crystal & symmetry & system & method & remark & result \\
\hline
Ru & Fm-3m & under a constant hydrostatic pressure of 4 GPa, in tension along [111], other stresses relaxed, stress and strain counted from the hydrostatic state & r²SCAN & past the first instability in r2SCAN & transverse strain ε_[1-10] under an applied tensile strain of 5% -0.8 %; transverse strain ε_[1-10] under an applied tensile strain of 7.5% -1.1 %; transverse strain ε_[1-10] under an applied tensile strain of 10% -1.5 %; transverse strain ε_[1-10] under an applied tensile strain of 12.5% -1.8 %; transverse strain ε_[1-10] under an applied tensile strain of 15% -2.1 %; transverse strain ε_[1-10] under an applied tensile strain of 17.5% -2.4 % \\
amorphous InGaZnO4 generated with a cooling rate of 3 K/ps & - & Zn atom (bonded to 4 O; to 5 O without the defect; 3.83 Å from the defect) at an O vacancy holding two H (charge +2; as one H on metal and a hydroxyl; the missing O was bonded to 2 In and 2 Zn; nearest metals In at 2.1 Å, In at 2.1 Å, Zn at 2.2 Å, Zn at 2.5 Å and Ga at 3.4 Å) & r²SCAN & such values missed their lab check; a learned potential made the glass & zinc-67 quadrupolar coupling C_Q 32.8 MHz; asymmetry parameter η of the electric field gradient tensor 0.19 \\
amorphous HfO2 with 6.7 OH per nm², then modified (added HCl: 5.0 per nm²) & - & recoil ejection of HfCl3 from the surface, whole-group outward normal kick of HfCl3 (shared ligands counted), surface bonds 4 Hf-O + 1 Cl-Hf, Hf depth 1.85 Å below the highest atom, 1.19 nm² cell at 0 K & r²SCAN molecular dynamics & not checked against measurements; may be off, as the trajectory didn't conserve energy well; a learned potential made the glass; the threshold for a recoil of one of its atoms alone could be quite different & critical recoil energy for the Hf to be ejected as HfCl3(OH) 7.93 eV \\
amorphous mixed oxide of indium, gallium and zinc in the atomic proportions 2:1:3 & - & In atom (bonded to 5 O at 2.02 to 2.31 Å), undefected host, quenched structure no. 7 & r²SCAN & such values missed their lab check, which had only other elements; a learned potential made the glass & indium-115 quadrupolar coupling C_Q -302 MHz; asymmetry parameter η of the electric field gradient tensor 0.18 \\
clean (110) surface of molybdenum & - & band of the symmetric Mo-N stretch of NH2 bonded to two Mo (one mode per cell) at the reacting site before the step NH2* → NH* + H* (earlier: NH2 is adsorbed alone), 1.1 nm² surface cell & GGA-PBEsol & such values missed their lab check in r2SCAN+rVV10 & harmonic frequency ω 517 cm^-1 \\
α-Al2O3 & - & defect pair of a La atom occupying an Al lattice site and a Si atom occupying an Al lattice site, charge 0, spin 1/2, about C1 symmetry, nucleus: La with 9 O at 2.09 to 2.97 Å, part of the defect, 2.94 Å from the atom with the most spin & PBEsol on HSE06 geometries & this charge is never the stable one & local spin population from Voronoi analysis 0.046 electrons \\
β-Si3N4(0001) with 6.0 NH2 and 6.0 NH per nm² & - & reaction N-H* + N-SiHCl2* → (N)2SiHCl* + HCl (later ligand exchange; following N-H* + SiHCl3 → N-SiHCl2* + HCl; the grafted Si is bonded to one NH of the surface), 1.50 nm² cell & rev-vdW-DF2//r²SCAN+rVV10 & r2SCAN+rVV10 missed its lab check on barriers; a higher saddle may lie on the way; the path ends above the lowest product, and the step's own rise may be far lower; the saddle covers only a later part of the step & maximum uphill energy along the full pathway through desorption, from any state to any later one 1.80 eV \\
intergranular diffusion of Si along the Σ13 (431)[-111] symmetric tilt grain boundary of bcc W & - & - & RPBE & the same calculation in r2SCAN missed its lab check & segregation energy from the W lattice interior, most stable bulk site as reference (negative = stable segregation) -1.08 eV \\
amorphous mixed oxide of indium, gallium and zinc in the atomic proportions 1:2:1 & - & O atom (bonded to 2 Ga and 1 Zn; to 2 Ga and 2 Zn without the defect; 3.15 Å from the defect) at an O vacancy (charge +2; the missing O was bonded to 2 Ga and 1 Zn; nearest metals Ga at 2.5 Å, Zn at 2.7 Å, Ga at 2.7 Å, Ga at 2.9 Å and Ga at 3.1 Å) & LAK on r²SCAN geometries & such values missed their lab check; a learned potential made the glass & electric quadrupole coupling constant C_Q of the O-17 nucleus 4.28 MHz \\
gaseous SiMe3Cl & - & name: chlorotrimethylsilane & binary-encounter-Bethe (BEB) theory on G0W0 levels//ωB97X-D3(BJ) & not checked against measurements & total electron impact ionisation cross-section at 12 eV 0.254 Å²; total electron impact ionisation cross-section at 15 eV 1.89 Å²; total electron impact ionisation cross-section at 20 eV 5.95 Å²; total electron impact ionisation cross-section at 30 eV 11.5 Å²; total electron impact ionisation cross-section at 50 eV 15.6 Å²; total electron impact ionisation cross-section at 70 eV 16.3 Å² \\
luzonite-type Ga0.75Al0.25As & - & Li atom occupying an Al lattice site, ordered alloy & DD-RSH-CAM & - & r_min(Li–As), charge state q = -1 2.40 angstrom; Δr(Li) from the lattice site, q = -1 0.02 angstrom; r_min(Li–As), charge state q = -2 2.40 angstrom; Δr(Li) from the lattice site, q = -2 0.01 angstrom \\
CuAu-ordered Ga0.5Al0.5As & P-4m2, no. 115 & K atom occupying a Ga lattice site, ordered alloy, chemical potentials referenced to the elemental phases & r²SCAN with HSE06 band edges & not converged with the cell's size; not checked against measurements & midgap formation energy 3.09 eV; stable charge state q at midgap E_F -1 e \\
bond-switching model of amorphous SiO2 at normal density & - & one HF molecule & PBE0-D3(BJ) on r²SCAN+rVV10 geometries & not checked against measurements; the glass is a bond-switching model & E_sol (most stable site, vs. free gas, < 0 if bound, median of 5 cells) -0.45 eV \\
lone fluorine adatom on monolayer MoTe2 & - & - & transition-state theory on PBEsol with r²SCAN+rVV10's prefactor & the same calculation in r2SCAN+rVV10 missed its lab check on barriers & site-to-site jump frequency per path along the easiest direction at 25 °C 3.1e+10 s⁻¹; site-to-site jump frequency per path along the easiest direction at 100 °C 9.4e+10 s⁻¹; site-to-site jump frequency per path along the easiest direction at 250 °C 3.3e+11 s⁻¹ \\
the reaction Ti(CH3)(Cp)* → Ti(Cp)* + CH3* on Si/Ti-terminated C54-TiSi2(131) (axes a < b < c) & - & - & rev-vdW-DF2 & this method puts whole depositions too far uphill & ΔE_rxn (species adsorbed separately) 0.67 eV \\
In-O bond cleavage of the In(OH)2(H2O)-OSn(OH)3 cluster for an oxide of In, Ga, Zn or Sn such as IGZO or ITO, by HF in aqueous solution & - & 1 M etchant, 3 more waters treated explicitly, bond from the metal to the incoming group forms first & PBE0-D3(BJ)/SMD//B3LYP-D4 & this method missed its lab check; a structure keeps a stray imaginary mode; includes the metal's uptake of water; the metal may hold too few waters; forms with a further bridge, which can be much lower, were left out & relative Gibbs energy of the post-reaction complex (25 °C, separated reactants as zero) -72.3 kJ/mol \\
amorphous In-Ga-Zn oxide (In:Ga:Zn = 3:1:2) & - & O atom (neighbours Zn at 1.95 Å (which has 4 O), In at 2.10 Å (5 O), In at 2.17 Å (5 O), Zn at 2.21 Å (5 O)), defect-free, quenched sample 6, 1 eV broadening, energy scale calibrated to ZnO's measured peak & r²SCAN with half a core hole & such values missed their lab check; a learned potential made the glass & leading-edge position of the O K-edge XAS at σ_abs = 0.25 Mb 531.56 eV; normalized first moment of the O K-edge XAS spectrum over 528–548 eV 538.43 eV; position of the 1st of 2 absorption peaks at the O K edge 535.3 eV; position of the 2nd of 2 oxygen K-edge absorption peaks 546.0 eV \\
reaction Ir(MeCp)(chd)* + O* → Ir(MeCp)* + cyclo[CH(O)CHCH2CH2CHCH]* on Ir(111) precovered with 5.0 O per nm² & - & 1.61 nm² cell, chd: 1,3-cyclohexadiene & rev-vdW-DF2 & this method missed its lab check on clean surfaces' barriers; the path may rise further; only an estimate, as no saddle converged & transition-state energy relative to the separately adsorbed reactants 0.89 eV \\
zincblende Si0.5Ge0.5 & - & defect pair of a Ga atom occupying a Si lattice site and a Si vacancy, an ordered alloy, charge 0, spin 1/2, about C1 symmetry, nucleus: Ge with 3 Si at 2.42 to 2.51 Å, 3.71 Å from the atom with the most spin & HSE06 & - & local spin population from Voronoi analysis 0.038 electrons; l = 0 projected spin population in the atom's PAW sphere 0.007 electrons; local p-channel spin population (PAW-sphere projection) 0.014 electrons; N_d↑ − N_d↓ in the atom's PAW sphere 0.002 electrons \\
an extra Mo atom in amorphous ZrO2 & - & charge +3, Fermi level at mid-gap, mean over cells' lowest sites & HSE06 on r²SCAN geometries & not checked against measurements; a learned potential made the glass & solution energy referenced to the isolated Mo atom -6.35 eV \\
*CH3CH(CH2)NCHCHNCH(CH3)CH3 → *CH3CH(CH3)NCHCHNC(CH2)CH3 + *H on NiAl(100) (Al-terminated) & - & - & rev-vdW-DF2 & - & length of the breaking C-H bond in the transition state 1.44 angstrom; rigid-slab imaginary frequency at the first-order saddle point, given as a positive number 612 cm^-1; net QTAIM charge on the adsorbate in the transition state -3.47 e; ZPE correction to the forward barrier -0.20 eV \\
substitutional Mg on the Ga site near the interface of Al0.25Ga0.75N grown pseudomorphically on GaN(0001) & - & d = 3.7 Å into GaN, interface 1: Ga-polar GaN(0001)/Al0.25Ga0.75N & HISS & one site in one model; shallow levels aren't counted & stable charge state q at E_F = E_V (GaN) 0.00 e; q(E_F = E_CBM), GaN -1 e \\
C-type Y2O3 & - & Sc atom occupying an Y lattice site, charge +1, spin 1/2, on the Y site with 6 O at a mean 2.28 Å, about C1 symmetry, nucleus: O with 4 Y at 2.22 to 2.40 Å, 2.88 Å from the atom with the most spin & HSE06 & - & smallest-magnitude principal value of the ¹⁷O hyperfine tensor 1.42 MHz; intermediate-magnitude principal value of the ¹⁷O hyperfine tensor 1.70 MHz; oxygen-17 hyperfine interaction tensor eigenvalue farthest from zero -41.4 MHz; core contribution to the ¹⁷O Fermi contact term 12.3 MHz \\
clean GaN(0001)-2×2 with Ga adatoms & - & reaction NH2N(CH3)2(g) → NH2* + N(CH3)2* (dissociative adsorption; NH2 goes to the Ga rest atom and N(CH3)2 to the Ga adatom) at an adatom and the nearest rest atom (bare Ga and bare Ga), 1.05 nm² cell & HSE06-D3(BJ)//r²SCAN+rVV10 & r2SCAN+rVV10 missed its lab check on barriers & E_a from the adsorbed state 1.23 eV; apparent activation energy (TS relative to the separated reactants) -0.44 eV; barrier for the reverse reaction 3.15 eV \\
Cu2O(111), starting from the clean surface, with 4.8 O per nm² each exchanged for 2 Cl & - & 1.24 nm² supercell & r²SCAN+rVV10 & a rebuilt layer, which a real surface needn't reach; from a provisional projection & mean ICOHP of the intact back bonds to Cu, O before the modification (surface Cu bonded to 1 Cl of the added atoms) -1.18 eV; mean ICOHP of the intact back bonds to Cu, O after the modification (surface Cu bonded to 1 Cl of the added atoms) -1.02 eV \\
HfO2:(Ca,Ta) in the polar Pca2₁ phase, on 3.12% and 6.25% of cation sites respectively & - & cell and ions relaxed to zero stress, single Hf29Ta2CaO64 SQS cell, single-domain state, 1 along the long axis, 3 along P measured from the fluorite phase & HSE06 & not checked against measurements & d33 -1.5 pm/V; d31 -4.5 pm/V; d32 -1.5 pm/V; d15 -3.4 pm/V; d24 5.9 pm/V; d33,f (clamped film, along c) -3.15 pm/V \\
clean (111) surface of rhodium & - & surface Rh atom (bonded to 9 Rh, and to O of the adsorbate; 0.1 Å above the adsorbate-free surface's top heavy atom; one of 3 alike) beside the adsorbed product of the step OMe* → O* + CH3* (earlier: OMe is adsorbed alone), 1.01 nm⁻² coverage & PBEsol ΔSCF on r²SCAN+rVV10 geometries & the product may have lower forms & Rh 3d5/2 BE (vs. E_F, one-point calibration to experiment) 307.08 eV; Rh 3d5/2 core-level shift with respect to the substrate line -0.14 eV \\
Ge(111) terminated with 1 ML H (one per top Ge atom) and carrying an extra 3.2 H/nm² & - & 1.25 nm² supercell & r²SCAN+rVV10 & a rebuilt layer, which a real surface needn't reach; from a provisional projection & H-Ge ICOHP (avg.), added H attached to 1 Ge -6.12 eV; ICOBI_avg (H–Ge) for added H with 1 H–Ge bonds 0.92 \\
a-InGaO (In:Ga = 2:1) & - & O atom (neighbours In at 2.03 Å (which has 4 O), In at 2.04 Å (4 O), In at 2.12 Å (6 O); 1.82 Å from the defect) at an O vacancy (charge +2; the missing O was bonded to 3 In and 1 Ga; nearest metals In at 2.3 Å, Ga at 2.4 Å, In at 2.5 Å, In at 3.2 Å and Ga at 3.5 Å) & LAK on r²SCAN geometries & such values missed their lab check; a learned potential made the glass & electric quadrupole coupling constant C_Q of the O-17 nucleus 4.86 MHz; asymmetry parameter η of the electric field gradient tensor 0.30 \\
4H-SiC & P63mc & C on Si's site next to P on Si's site, on the quasi-cubic site of Si and the quasi-cubic site of Si, net spin 1 μB at charge 0 and 0 μB at charge -1 & HISS & one charge is never the lowest (negative U); such values missed their lab check & vertical optical transition energy for electron ionization at q = -1 1.26 eV; vertical photoluminescence energy for hole capture at charge -1 2.42 eV \\
hydroxylated wurtzite ZnO(0001), with 5.6 bridging OH per nm² & - & N atom (in C6H15InN; bonded to 3 C; accepting an H bond from O) of the adsorbed product of the step O-H* + InMe2(dmp) → O-InMe(dmp)* + CH4 (dmp = 3-dimethylaminopropyl), coverage 0.92 per nm² & r²SCAN on r²SCAN+rVV10 geometries & the slab has an unscreened polarization field; the product may have lower forms & ground-state partial charge on N from Bader analysis -1.14 e; Bader charge on core-ionised N, counting the hole's positive charge -1.15 e; number of electrons gained by the adsorbate on core-hole formation from Bader analysis, which overestimates the charge transfer 0.13 \\
aqueous conversion of [Cd(CH2N5)(OH)(H2O)4] (octahedral, singlet, ligand bound by 1 ring N) to [Cd(CH2N5)(OH)(H2O)3] (trigonal bipyramidal, singlet, ligand bound by 1 ring N) & - & balanced by liquid water; ligand, in any protonation state: 5-aminotetrazolate & ωB97M-V/SMD//B3LYP-D4 with 12 explicit outer waters and a learned potential's vibrations & not checked against measurements; unsure by about 10 kJ/mol & standard Gibbs free energy change at 25 °C 11.0 kJ/mol \\